## OH-terminated α-cristobalite SiO2(101) bearing 4.9 single Si–OH groups per square nanometer, N atom (in a molecule with no bond to the surface; bonded to 2 C and Si; one of 2 alike) of intact adsorbed SiH(NMe2)3, adsorbate coverage of 0.61 per nm²
r2SCAN+rVV10 results
bond length N-C: 1.45 Å
bond length N-Si: 1.71 Å
height above the adsorbate-free surface's top heavy atom: 2.6 Å